When a two-dimensional structure of SnHgSe2 (R3m, No. 160) (3L) is calculated with rVV10, the cleavage energy is 0.43 J/m².
When a two-dimensional structure of vanadium(IV) selenide (VSe2) (R3m, No. 160) (3L) is calculated with rVV10, the cleavage energy is 0.47 J/m².